{"compound": "Pt2YSi", "space_group": "Pnma, no. 62", "system": "(100) slab, 10.9 Å slab", "method": "r2SCAN", "D(E) averaged from about 0.2 eV below to about 0.2 eV above EF [states/eV per atom]": 0.571}
{"compound": "Mn5Si3-type Ti5Si3", "system": "substitutional bismuth on the titanium site (8-fold site), 1 out of 30", "method": "r2SCAN", "substitution energy E_sub [eV]": 4.86}
{"compound": "CaF2", "space_group": "Fm-3m, no. 225", "system": "(311) slab, 11.4 Å slab", "method": "vdW-DF3-opt2", "IP [eV]": 7.55, "experimental value": "CaF2 (Fm-3m): ionisation energy 11.96 eV (printed as work function, counted from valence band top)"}
{"compound": "RhNbTaTi", "space_group": "F-43m, no. 216", "method": "r2SCAN", "E_f [eV atom⁻¹]": -0.36}
{"compound": "TaNbN2", "space_group": "P-3m1", "system": "neutral N vacancy, 36-atom cell", "method": "vdW-DF3-opt1", "D(E) averaged from about 0.4 eV below to about 0.4 eV above EF [states/eV per atom]": 0.382}
{"compound": "NaGeP", "space_group": "R3m", "method": "r2SCAN", "lattice constant a [Å]": 3.637, "length of lattice vector c [Å]": 17.01}
{"compound": "ordered Si0.5Ge0.5", "space_group": "Pmma, no. 51", "system": "(100) slab, H-terminated 7.8 Å slab", "method": "HSEsol+SOC", "IP [eV]": 4.89}
{"compound": "ordered Zr0.5Ti0.5NiGe", "space_group": "R3m, no. 160", "system": "(11-20) slab, 8.1 Å slab", "method": "r2SCAN+rVV10", "CBM depth below vacuum [eV]": 3.96}
{"compound": "AgC4N3", "space_group": "Ima2", "method": "HISS", "remark": "doubtful", "electron effective mass [m_0]": 2.82}
{"compound": "Al3Pd3PtSi", "space_group": "R3, no. 146", "system": "substitutional silver on the platinum site, 1 out of 4", "method": "r2SCAN", "D(E) averaged from about 0.4 eV below to about 0.4 eV above EF [states/eV per atom]": 0.261}
{"compound": "NiCo2AgF8", "space_group": "Cmmm, no. 65", "system": "(100) slab, 9.9 Å slab", "method": "LDA+U", "remark": "not the ground state", "net spin moment [μ_B/atom]": 0.75}
{"compound": "YRhF6", "space_group": "R-3", "system": "neutral F vacancy, 32-atom cell", "method": "PBEsol+DMFT", "max. long-lived d moment (PM state) [Bohr magnetons]": 0.938, "largest unscreened (instantaneous) d-shell local moment [Bohr magnetons]": 1.105}